Simulation summary

Task: estimate the transition-state theory on optB88-vdW//r2SCAN+rVV10 (no better than guessing on published processes) result for the initial uptake of HfCl4 after the inhibitor acetylacetone (enol) (100 Pa; a layer with a one-molecule gap in each cell wherever it stays) on clean W(110) vs. a-Si3N4, σ(NH2) = 4.3 nm⁻², σ(NH) = 4.3 nm⁻² (precursor gas at 10 Pa) (remark: r2SCAN+rVV10 missed its lab check on sticking probabilities; first steps on ideal surfaces, not a film's selectivity; one patch of a glass that a learned potential made; the slab has a lower form; this approach missed its lab check on selectivity; uptake on Si3N4 may be too high; uptake on W(110) may be too high).
Answer: log10 of the uptake rate ratio of W(110) to Si3N4 at 350 °C 6.5